DFT results

[HSE06+D3(BJ)] 1T-HfTe2 in P-3m1, uniaxially strained by -1.6% along [11-20]: calculated energy band gap = 0.00 eV
[HSE06] FeIr2 in P-3m1, spins parallel: calculated energy band gap = 0.00 eV
[rMS-RPBEl] CdIr2Ga2 in P4/mbm: calculated energy band gap = 0.00 eV
[SCAN] Ag2CaSiS4 in Pmn21, +3% biaxial strain in the (001) plane: calculated energy band gap = 2.13 eV
[M06] ScIn3S6 in R-3: calculated energy band gap = 2.55 eV
[SCAN0] C16H12N8Se2 in P-1: calculated energy band gap = 3.73 eV
[HSE06] Li2RaSiSe4 in I-42m: calculated energy band gap = 3.00 eV
[PBEsol] TiPt9Cu2 in P4/mmm: calculated energy band gap = 0.00 eV